{"formula": "Sc2IrCoGa4", "sg": "Amm2", "xc": "PET-OMat-S (machine-learned potential)", "heat of formation [eV per atom]": -0.61}
{"formula": "Ag3Cu4", "sg": "R3", "xc": "r2SCAN meta-GGA", "heat of formation [eV per atom]": 0.12}
{"formula": "Ni2Sn2Sb", "sg": "P2_1/m", "xc": "DFT (PBEsol)", "heat of formation [eV per atom]": -0.18}
{"formula": "LuTlPo2", "sg": "R-3m", "xc": "PET-MAD-S 1.6 (machine-learned potential)", "heat of formation [eV per atom]": -0.89}
{"formula": "Ca2AgIn", "sg": "Pmma", "xc": "MS1", "remark": "doubtful: it includes the strain energy of another functional's geometry", "heat of formation [eV per atom]": -0.40}
{"formula": "Al5Se8", "sg": "F-43m", "xc": "r2SCAN meta-GGA", "heat of formation [eV per atom]": -0.89}
{"formula": "Ti2ZnGe3", "sg": "Amm2", "xc": "HSE06 hybrid DFT", "remark": "doubtful: it includes the strain energy of another functional's geometry", "heat of formation [eV per atom]": -0.41}
{"formula": "In3Al2P4As", "sg": "C2", "xc": "DFT (PBEsol)", "heat of formation [eV per atom]": -0.34}
{"formula": "Ca2GaSi", "sg": "Amm2", "xc": "MS-B86bl", "remark": "doubtful: it includes the strain energy of another functional's geometry", "heat of formation [eV per atom]": -0.48}
{"formula": "CsRbH2BrCl3", "sg": "C2", "xc": "PET-OMat-S (machine-learned potential)", "heat of formation [eV per atom]": -1.37}
{"formula": "Sc3Se2S2", "sg": "C2/m", "xc": "r2SCAN meta-GGA", "heat of formation [eV per atom]": -2.10}
{"formula": "TiSiGe", "sg": "Fdd2", "xc": "PET-MAD-S 1.6 (machine-learned potential)", "heat of formation [eV per atom]": -0.44}
{"formula": "Ta7VCr2Rh2", "sg": "Cm", "xc": "PET-OMat-S (machine-learned potential)", "heat of formation [eV per atom]": -0.16}
{"formula": "HfPtPdCu", "sg": "I-4m2", "xc": "PET-MAD-S 1.6 (machine-learned potential)", "heat of formation [eV per atom]": -0.80}
{"formula": "K4IBrCl2F4", "sg": "Amm2", "xc": "r2SCAN-L", "remark": "doubtful: it includes the strain energy of another functional's geometry", "heat of formation [eV per atom]": -1.95}
{"formula": "BaHfAsPO8", "sg": "Cm", "xc": "HSE06 hybrid DFT", "heat of formation [eV per atom]": -2.72}
{"formula": "AgGe2As3", "sg": "Cc", "xc": "MACE-MPA-0 (machine-learned potential)", "heat of formation [eV per atom]": 0.03}
{"formula": "ordered IrIn0.5Ga0.5", "sg": "P4/mmm", "xc": "DFT-LDA", "remark": "doubtful: it includes the strain energy of another functional's geometry", "heat of formation [eV per atom]": -0.23}
{"formula": "InGa3Se4Te2", "sg": "Cm", "xc": "r2SCAN meta-GGA", "heat of formation [eV per atom]": -0.57}
{"formula": "Ta4MoVC6", "sg": "C2/m", "xc": "HSE06 hybrid DFT", "remark": "doubtful: it includes the strain energy of another functional's geometry", "heat of formation [eV per atom]": -0.54}
{"formula": "Hf3NiGe2", "sg": "Pnma", "xc": "r2SCAN meta-GGA", "heat of formation [eV per atom]": -0.70}
{"formula": "Ti2NbGe", "sg": "P2_1/m", "xc": "BEEF-vdW", "remark": "doubtful: it includes the strain energy of another functional's geometry", "heat of formation [eV per atom]": -0.34}
{"formula": "NaAg2Tl3S6", "sg": "C2/m", "xc": "r2SCAN meta-GGA", "heat of formation [eV per atom]": -0.36}
{"formula": "Sc2InS", "sg": "R-3m", "xc": "MACE-MPA-0 (machine-learned potential)", "heat of formation [eV per atom]": -1.17}